1. CdHg2AgLiTe4 (P-42m), start: r²SCAN: G0W0's levels and their symmetry (from r²SCAN, with HSE06's spin-orbit coupling) margin of the class by G0W0 0.26 eV, inversion energy by G0W0 (negative if inverted) 0.26 eV
2. CaPb3S4 (Pm-3m), start: HSE06: G0W0@HSE06 with spin-orbit coupling margin of the class by G0W0 0.62 eV, inversion energy by G0W0 (negative if inverted) 0.62 eV